- BiGa₂O₅ (C2/c): r2SCAN+rVV10 ΔE_f -1.72 eV/atom
- MgGeO2(OH)2 (Pm): HSE06+D3 ΔE_f -1.82 eV/atom
- FNbO₂ (Cc): r2SCAN ΔE_f -2.96 eV/atom
- Co₃PtRh₄ (P6̄m2): r2SCAN ΔE_f -0.01 eV/atom